Calculated properties

Cu1 Ir1 Rh1 Si1 (space group F-43m), neutral copper vacancy, 32-atom supercell, elemental reference states; PBEsol; defect formation enthalpy ΔH_f: 0.11 eV
Ga1 Ni8 Y3 (space group Cm), neutral gallium-on-yttrium antisite (next to 1 Ga, 12 Ni and 3 Y), 36-atom supercell, elemental reference states; r2SCAN+SOC (remark: doubtful: it includes the strain energy of another functional's geometry); defect formation enthalpy ΔH_f: 0.68 eV